Computed values

DD-PBE0 on HSE06 geometries run on beta-Ga2O3 (C2/m), N on O's site next to interstitial Ga, charge +1, spin 1/2, on the O site with 3 Ga at a mean 1.87 Å, about Cs symmetry, nucleus: O with 4 Ga at 1.89 to 2.18 Å, 3.06 Å from the atom with the most spin (remark: this charge is never the stable one) finished: a_iso(¹⁷O) = -68.2 MHz, axial component of the ¹⁷O hyperfine tensor, (A∥ − A_iso)/2 = -8.94 MHz, oxygen-17 quadrupole coupling constant (QCC) = -2.57 MHz, N↑ − N↓ in the atom's Voronoi cell = 0.061 electrons
PBEsol on HSE06 geometries run on alpha-aluminum oxide, C-Si pair (C(O)–Si(Al)), charge 0, spin 1/2, about C1 symmetry, nucleus: O with 3 Al at 1.88 to 1.98 Å and 1 Si at 1.92 Å, 2.66 Å from the atom with the most spin finished: a_iso(¹⁷O) = -9.42 MHz, axial component of the ¹⁷O hyperfine tensor, (A∥ − A_iso)/2 = -4.50 MHz, oxygen-17 quadrupole coupling constant (QCC) = 2.83 MHz, N↑ − N↓ in the atom's Voronoi cell = 0.028 electrons
r2SCAN on HSE06 geometries run on monoclinic zirconium dioxide, Nb-O pair (Nb(Zr)–O(i)), charge 0, spin 1/2, about C1 symmetry, nucleus: O with 3 Zr at 2.04 to 2.18 Å, 2.56 Å from the atom with the most spin (remark: this charge is never the stable one; in a test radical the isotropic part was over 25% off the all-electron value) finished: a_iso(¹⁷O) = -9.05 MHz, axial component of the ¹⁷O hyperfine tensor, (A∥ − A_iso)/2 = -5.98 MHz
PBEsol on HSE06 geometries run on magnesia (MgO), N-vacancy pair (N(O)–V(O)), charge 0, spin 1/2, about C2v symmetry, nucleus: O with 6 Mg at 2.09 to 2.14 Å, 2.09 Å from the atom with the most spin finished: a_iso(¹⁷O) = -17.7 MHz, axial component of the ¹⁷O hyperfine tensor, (A∥ − A_iso)/2 = -3.07 MHz, oxygen-17 quadrupole coupling constant (QCC) = -0.51 MHz, N↑ − N↓ in the atom's Voronoi cell = 0.022 electrons
HSE06 hybrid DFT run on monoclinic hafnia (P21/c, monoclinic), Ta-N pair (Ta(Hf)–N(i)), charge +1, spin 1/2, about C1 symmetry, nucleus: O with 3 Hf at 2.05 to 2.08 Å, 3.16 Å from the atom with the most spin (remark: this charge is never the stable one) finished: a_iso(¹⁷O) = -10.6 MHz, axial component of the ¹⁷O hyperfine tensor, (A∥ − A_iso)/2 = -6.18 MHz, oxygen-17 quadrupole coupling constant (QCC) = -1.22 MHz, EFG asymmetry parameter η = 0.74, N↑ − N↓ in the atom's Voronoi cell = 0.033 electrons, Ns↑ − Ns↓ in the atom's PAW sphere = 0.001 electrons
DD-PBE0 on HSE06 geometries run on HfZrO4 (Pc), F on O's site next to Mg on Hf's site, polar orthorhombic phase, Hf and Zr in alternate (001) planes, charge 0, spin 1/2, on the O site with 1 Hf and 2 Zr at a mean 2.11 Å, about C1 symmetry, nucleus: O with 2 Hf at 2.02 to 2.21 Å and 1 Zr at 2.17 Å, 2.6 Å from the atom with the most spin (remark: this charge is never the stable one) finished: a_iso(¹⁷O) = -13.1 MHz, axial component of the ¹⁷O hyperfine tensor, (A∥ − A_iso)/2 = -13.2 MHz, oxygen-17 quadrupole coupling constant (QCC) = 1.77 MHz, N↑ − N↓ in the atom's Voronoi cell = 0.076 electrons
HSE06 hybrid DFT run on A-type lanthana, Si-Zr pair (Si(La)–Zr(La)), charge +1, spin 1/2, about Cs symmetry, nucleus: O with 5 La at 2.45 to 2.89 Å, 3.31 Å from the atom with the most spin, mean of 2 alike (remark: this charge is never the stable one) finished: a_iso(¹⁷O) = -6.87 MHz, axial component of the ¹⁷O hyperfine tensor, (A∥ − A_iso)/2 = -1.27 MHz, oxygen-17 quadrupole coupling constant (QCC) = 0.97 MHz, EFG asymmetry parameter η = 0.37, N↑ − N↓ in the atom's Voronoi cell = 0.016 electrons, Ns↑ − Ns↓ in the atom's PAW sphere = 0.001 electrons
DD-PBE0 on HSE06 geometries run on HfSiO4 (I41/amd), F on O's site next to N on O's site, charge +1, spin 1/2, about Cs symmetry, nucleus: O with 1 Si at 1.62 Å and 2 Hf at 2.12 to 2.27 Å, 2.85 Å from the atom with the most spin, mean of 2 alike finished: a_iso(¹⁷O) = -2.00 MHz, axial component of the ¹⁷O hyperfine tensor, (A∥ − A_iso)/2 = -2.36 MHz, oxygen-17 quadrupole coupling constant (QCC) = -2.87 MHz, N↑ − N↓ in the atom's Voronoi cell = 0.011 electrons
r2SCAN on HSE06 geometries run on α-quartz silicon dioxide, C-S pair (C(Si)–S(O)), charge +1, spin 1/2, about C1 symmetry, nucleus: O with 2 Si at 1.61 to 1.62 Å, 2.96 Å from the atom with the most spin (remark: in a test radical the isotropic part was over 25% off the all-electron value) finished: a_iso(¹⁷O) = -2.25 MHz, axial component of the ¹⁷O hyperfine tensor, (A∥ − A_iso)/2 = -4.58 MHz